BaTiO3 (Amm2): theory against experiment

Polarization
- calculated, DFT (r2SCAN): 43.6 μC/cm²
- expt.: 36 μC/cm² (spontaneous polarisation, orthorhombic perovskite)